DFT results

At the DFT-PBEsol level, a thin (001)-oriented layer of Al5Ni2 (ca. 10 Å thick, outermost aluminum exchanged for indium) shows an electron work function of 4.5 eV. According to DFT-r2SCAN, the (10-10) surface of Y3Au2Ag3 (P-62m) (6.4 Å film) has an electron work function of 3.4 eV. At the BEEF-vdW level, the (100) face of orthorhombic CoGe (Pnma, #62) (8.0 Å thick film) shows an electron work function of 4.9 eV. At the DFT-r2SCAN level, the (010) face of monoclinic Hf3Sc2YN6 (C2/m, #12) (9.6 Å thick film) shows an electron work function of 2.7 eV. At the DFT-HSE06 level, the (100) face of monoclinic RbO8 (C2/m, #12) (10.5 Å thick film) shows an electron work function of 5.2 eV. According to GAM, the (11-20) face of hexagonal InPd2Sr (P63/mmc, #194) (9.2 Å thick film) has an electron work function of 3.5 eV. According to DFT-r2SCAN, a thin (001)-oriented layer of ScGe (ca. 10 Å thick, outermost scandium exchanged for zirconium) has an electron work function of 3.5 eV. At the r²SCAN-L level, a (10-10) film of Ni2InGa2 (about 11 Å thick (on the ordered crystal's own axes), with Zn for the outermost Ga) shows an electron work function of 4.5 eV. At the DFT-PBEsol level, the (100) face of tetragonal Ga2PtRhCa (P4/nmm, #129) (4.2 Å thick film) shows an electron work function of 3.6 eV. According to r²SCAN+SOC, the (001) face of orthorhombic Sc3GeS2 (Immm, #71) (5.6 Å thick film) has an electron work function of 2.7 eV. According to WC, the (110) face of orthorhombic Cu2Sr3Ge3 (Cmcm, #63) (7.9 Å thick film) has an electron work function of 3.0 eV. According to DFT-r2SCAN, the (11-20) face of rhombohedral PdRbF6 (R-3m, #166) (7.7 Å thick film) has an electron work function of 9.1 eV.